First-principles data

According to optPBE-vdW, K4Pd2S3O3 (space group Cm) has a formation enthalpy of -0.86 eV/atom.
At the OFR2 level, Sc2Ru3Ga (space group Cmmm) shows a formation enthalpy of -0.47 eV/atom.
According to PBEsol, Hf2ZnN (space group P6_3/mmc) has a formation enthalpy of -1.03 eV/atom.
According to PBEsol, ScNi4Pb (space group Cmmm) has a formation enthalpy of -0.15 eV/atom.
According to LDA, ZnGa2S4 (space group C2/m) (remark: doubtful: it includes the strain energy of another functional's geometry) has a formation enthalpy of -0.75 eV/atom.
At the PBEsol level, Li2CaI4 (space group Cmmm) shows a formation enthalpy of -1.57 eV/atom.
According to HSE06, ScZrNi2 (space group Fm-3m) (remark: doubtful: it includes the strain energy of another functional's geometry) has a formation enthalpy of -0.41 eV/atom.
According to r2SCAN+D4, ordered Cs0.5Rb0.5I (space group P4/mmm) (remark: doubtful: it includes the strain energy of another functional's geometry) has a formation enthalpy of -1.91 eV/atom.
According to rVV10, Sb2PS2 (space group C2/m) has a formation enthalpy of -0.25 eV/atom.
According to rev-vdW-DF2, MgLaCuZn (space group F-43m) has a formation enthalpy of -0.27 eV/atom.
At the r²SCAN level, Ba2MgCdAu4Zn4 (space group C2/m) shows a formation enthalpy of -0.51 eV/atom.
According to r²SCAN, MoTi2SiC4 (space group P3m1) has a formation enthalpy of -0.10 eV/atom.
At the PBEsol level, TaNb2Si2 (space group P4/mbm) shows a formation enthalpy of -0.70 eV/atom.
At the SevenNet-0 (machine-learned potential) level, CsLiSO4 (space group F-43m) shows a formation enthalpy of -1.93 eV/atom.
At the r2SCAN+SOC level, Na2Al2Po3Te (space group Fmm2) shows a formation enthalpy of -0.57 eV/atom.
At the LDA level, TlSeS (space group P21/c) shows a formation enthalpy of -0.07 eV/atom.
At the MACE-MPA-0 (machine-learned potential) level, K2TlAsCl6 (space group R3) shows a formation enthalpy of -1.39 eV/atom.
At the HSE06+D3(BJ) level, Cu2VTe2S2 (space group Cmm2) shows a formation enthalpy of -0.35 eV/atom.
At the r²SCAN level, MgAs2 (space group Pna2_1) shows a formation enthalpy of -0.40 eV/atom.
At the MACE-MPA-0+D3(BJ) (machine-learned potential) level, NaLiO (space group F-43m) shows a formation enthalpy of -1.60 eV/atom.
At the PET-MAD-S 1.6 (machine-learned potential) level, MgCdHg2Se4 (space group Pm) shows a formation enthalpy of -0.68 eV/atom.
According to PBEsol, Cd2Pb2SeS3 (space group C2) has a formation enthalpy of -0.52 eV/atom.
At the LDA level, chalcopyrite CuGaS2 (space group I-42d) shows a formation enthalpy of -0.74 eV/atom.
At the PBEsol level, LiAg2Cu2 (space group Cmcm) shows a formation enthalpy of -0.04 eV/atom.
At the r²SCAN level, Pd2Ga2Al (space group P-3m1) shows a formation enthalpy of -0.64 eV/atom.
According to r2SCAN+D3(BJ)-ATM, LuGe2TaO8 (space group I-4) has a formation enthalpy of -2.66 eV/atom.
According to PET-OMAD-S (machine-learned potential), Sr2MgCd3In2Sn2 (space group C2) has a formation enthalpy of -0.38 eV/atom.
At the PET-OMAD-S (machine-learned potential) level, CaLaSe2 (space group P4/mmm) shows a formation enthalpy of -1.94 eV/atom.
At the MACE-MPA-0 (machine-learned potential) level, LaZr3N4 (space group Cmmm) shows a formation enthalpy of -1.60 eV/atom.
At the vdW-DF2 level, ordered Hf0.5Ti0.5W2 (space group F-43m) (remark: doubtful: it includes the strain energy of another functional's geometry) shows a formation enthalpy of -0.01 eV/atom.
According to HSE06, Ir3Pd (space group R-3m) (remark: doubtful: it includes the strain energy of another functional's geometry) has a formation enthalpy of 0.06 eV/atom.
According to PET-OMat-S (machine-learned potential), Ti2TaLi (space group P4/mmm) has a formation enthalpy of 0.21 eV/atom.